Computed values

PET-OMat-S (machine-learned potential) gives NbP (P63/mmc) an energy relative to the I41md structure of 431.4 meV/atom.